Computed values

CdSb-type zinc monoarsenide(010) surface, t$_{film}$ = 3.7 Å / GLLB-SC / calculated direct band gap 2.267 eV
MnNiAl (P63/mmc), (11-20) surface, 4.1 Å film / DFT (LDA) (remark: doubtful: it includes the strain energy of another functional's geometry) / surface energy γ 2.43 J m⁻²
Sc$_3$AlN$_4$(11$\bar{2}$0) surface (R$\bar{3}$m), t$_{film}$ = 7.8 Å / DFT (PBE) / valence band maximum below the vacuum level 3.38 eV
Lu$_2$S$_3$ (lutetium sesquisulfide) (R$\bar{3}$c) / HSE06@PBE / calculated band gap 3.56 eV [measured: band gap 3.18 eV (corundum)]